Calculated properties

According to r2SCAN ΔSCF on HSE06 geometries, a Hf atom (bonded to 5 O at 1.98 to 2.29 Å; 2.1 Å from the defect's centre; 1.2 Å into the amorphous HfO2 from the SiO2/HfO2 interface nearest the channel's upper face) at an O vacancy (charge 0; 2.7 Å into the amorphous HfO2 from the SiO2/HfO2 interface nearest the channel's upper face) in a stack of HfO2 on Si(001) with an interfacial SiO2 layer (remark: atoms' shifts narrowly missed their lab check; one small model of the interface; without the defect, a final state kept from drawing electrons into an empty level; a final state kept from drawing electrons into an empty level; the frozen core made Hf's shifts 21% too large in test molecules) has a Hf 4f BE shift vs. the same atom without the defect of -0.66 eV.
According to HSE06 ΔSCF, a Hf atom (bonded to 6 O at 2.02 to 2.81 Å; 3.1 Å from the defect's centre; 1.1 Å into the monoclinic HfO2 from the interface) at an O vacancy (charge -2; 3.4 Å into the monoclinic HfO2 from the interface) in a stack of amorphous SiO2 with a monoclinic HfO2(001) overlayer (remark: atoms' shifts narrowly missed their lab check; one small model of the interface; the frozen core made Hf's shifts 21% too large in test molecules) has a Hf 4f core-level shift relative to the mean binding energy inside the defect-free monoclinic HfO2 of -1.52 eV.